Simulation summary

MnGaGe [P4/nmm], -3.6% biaxial strain in the (100) plane, other dimensions held by MS-PBEl => density of electronic states g(E) within roughly 0.2 eV on either side of the Fermi level 0.363 states/eV per atom, spin polarisation near the Fermi level -12.93 %, largest atomic spin magnetic moment 1.970 μ_B [experiment: unstrained MnGaGe (Cu2Sb type, P4/nmm): ordered moment = 1.66 μB (for Mn, M(I) site)]
Ti4W [C2/m] by HSE03 => density of electronic states g(E) within roughly 0.2 eV on either side of the Fermi level 1.044 states/eV per atom, Hill shear modulus 58.00 GPa, modulus of elasticity (Hill average) 153.1 GPa, ν_H 0.320, speed of sound (longitudinal, polycrystalline) 5.427 km/s, v_t (polycrystal) 2.794 km/s
Mo6NbTa [P4/mmm], +1% biaxial strain in the (100) plane by DFT (PBEsol) => density of electronic states g(E) within roughly 0.2 eV on either side of the Fermi level 0.484 states/eV per atom, ΔE vs. the undeformed cell 3.853 meV/atom, average in-plane stress (tensile positive) 3.992 GPa
Hf3SSe2Te3 [P3m1], -3% biaxial strain in the (0001) plane by rev-vdW-DF2 => density of electronic states g(E) within roughly 0.2 eV on either side of the Fermi level 0.258 states/eV per atom
ReNbSeTe3 [P3m1] by optB88-vdW => density of electronic states g(E) within roughly 0.2 eV on either side of the Fermi level 0.813 states/eV per atom, spin polarisation near the Fermi level 2.48 %
SnNbSSe3 [P3m1] by HSE06+D3(BJ) => density of electronic states g(E) within roughly 0.2 eV on either side of the Fermi level 0.322 states/eV per atom
Pd3Se2 [R32] by HSEsol => density of electronic states g(E) within roughly 0.2 eV on either side of the Fermi level 0.276 states/eV per atom, Hill shear modulus 37.67 GPa, modulus of elasticity (Hill average) 101.3 GPa, elastic stiffness c11 166.8 GPa, elastic stiffness c12 108.8 GPa, elastic stiffness c13 65.52 GPa
MoNbAs2 [P3m1] by HSE12s => density of electronic states g(E) within roughly 0.2 eV on either side of the Fermi level 0.416 states/eV per atom
TaTi2SiC4 [P3m1], -2.4% uniaxial strain along [0001] by revTPSS => density of electronic states g(E) within roughly 0.2 eV on either side of the Fermi level 0.257 states/eV per atom
NiSe2 [P-3m1], +1.2% biaxial strain in the (0001) plane by DFT-LDA => density of electronic states g(E) within roughly 0.2 eV on either side of the Fermi level 0.485 states/eV per atom, ⟨v_F⟩ 5.021 10⁵ m/s
MnAl [Pm-3m] by GW (G₀W₀@PBEsol) => density of electronic states g(E) within roughly 0.2 eV on either side of the Fermi level 1.199 states/eV per atom, spin polarisation near the Fermi level -46.33 %
WAs2 [C2/m], -1% biaxial strain in the (001) plane by r2SCAN meta-GGA => density of electronic states g(E) within roughly 0.2 eV on either side of the Fermi level 0.326 states/eV per atom, ΔE vs. the undeformed cell 3.161 meV/atom, average in-plane stress (tensile positive) -3.162 GPa
W2RhAg [I4/mmm] by DFT (PBEsol) => density of electronic states g(E) within roughly 0.2 eV on either side of the Fermi level 0.929 states/eV per atom, ⟨v_F⟩ 3.597 10⁵ m/s, Hill shear modulus 91.28 GPa, modulus of elasticity (Hill average) 246.0 GPa, elastic stiffness c11 331.6 GPa, elastic stiffness c12 302.4 GPa
NbAsP [P4/nmm] by HSE06 hybrid DFT => density of electronic states g(E) within roughly 0.2 eV on either side of the Fermi level 0.341 states/eV per atom
Ga3SeS [P2/m] by r2SCAN meta-GGA => density of electronic states g(E) within roughly 0.2 eV on either side of the Fermi level 0.246 states/eV per atom
WSnS4 [Cm] by SCAN+rVV10 => density of electronic states g(E) within roughly 0.2 eV on either side of the Fermi level 0.267 states/eV per atom
Au2Mo3V3 [R32], on the lattice of V3Mo3Ni2 by DFT (PBEsol) => density of electronic states g(E) within roughly 0.2 eV on either side of the Fermi level 1.208 states/eV per atom
InTi [P4/mmm] by r2SCAN+SOC => density of electronic states g(E) within roughly 0.2 eV on either side of the Fermi level 0.701 states/eV per atom, ⟨v_F⟩ 4.095 10⁵ m/s, Drude plasma energy ħω_p averaged over directions 4.262 eV, free-carrier plasma energy in the ab plane 4.599 eV, ω_p ∥ c 3.493 eV, (ρλ)_avg over directions 12.22 10⁻¹⁶ Ω m²
Nb5V3 [P4/mmm] by r2SCAN+rVV10+SOC => density of electronic states g(E) within roughly 0.2 eV on either side of the Fermi level 1.590 states/eV per atom
PtIn2 [Fm-3m], +0.75% uniaxial strain along [110] by WC => density of electronic states g(E) within roughly 0.2 eV on either side of the Fermi level 0.380 states/eV per atom, ⟨v_F⟩ 11.38 10⁵ m/s, ΔE vs. the undeformed cell 0.288 meV/atom, tension-positive uniaxial stress 0.563 GPa
TaNdSbO [P4/nmm] by TM => density of electronic states g(E) within roughly 0.2 eV on either side of the Fermi level 0.532 states/eV per atom, spin polarisation near the Fermi level 14.67 %, largest atomic spin magnetic moment 2.819 μ_B
hexagonal SnNi3, -0.8% biaxial strain in the (10-10) plane by vdW-DF-cx => density of electronic states g(E) within roughly 0.2 eV on either side of the Fermi level 0.573 states/eV per atom
SnZn3O [Pm-3m] by EV93 => density of electronic states g(E) within roughly 0.2 eV on either side of the Fermi level 0.353 states/eV per atom
Nb3Ta [P2/m], on the lattice of TaMo3 by DFT-LDA => density of electronic states g(E) within roughly 0.2 eV on either side of the Fermi level 1.265 states/eV per atom
Cu2AuZr [Pmm2], on the lattice of ZrAuAg2 by WC => density of electronic states g(E) within roughly 0.2 eV on either side of the Fermi level 0.634 states/eV per atom, ⟨v_F⟩ 4.418 10⁵ m/s
Pb5C4Ge [I-4m2], -0.5% biaxial strain in the (001) plane by DFT (PBEsol) => density of electronic states g(E) within roughly 0.2 eV on either side of the Fermi level 0.154 states/eV per atom, ΔE vs. the undeformed cell 0.368 meV/atom, average in-plane stress (tensile positive) -0.522 GPa
Ga2ZrGe [I4/mmm] by HSEsol => density of electronic states g(E) within roughly 0.2 eV on either side of the Fermi level 0.452 states/eV per atom, ⟨v_F⟩ 5.860 10⁵ m/s
Ir4N [Pm-3m] by r2SCAN+SOC => density of electronic states g(E) within roughly 0.2 eV on either side of the Fermi level 1.248 states/eV per atom
MoTa2 [Cmcm] by HSEsol+SOC => density of electronic states g(E) within roughly 0.2 eV on either side of the Fermi level 0.629 states/eV per atom
Al2W3 [P4/mbm] by DFT (PBEsol) => density of electronic states g(E) within roughly 0.2 eV on either side of the Fermi level 0.709 states/eV per atom
YLa3O [Pm-3m], at 0.5 GPa by PBEsol+SOC => density of electronic states g(E) within roughly 0.2 eV on either side of the Fermi level 0.826 states/eV per atom
PtRu3Lu2 [R-3m] by DFT (PBEsol) => density of electronic states g(E) within roughly 0.2 eV on either side of the Fermi level 0.739 states/eV per atom, Hill shear modulus 74.77 GPa, modulus of elasticity (Hill average) 199.2 GPa, elastic stiffness c11 301.6 GPa, elastic stiffness c12 182.5 GPa, elastic stiffness c13 122.9 GPa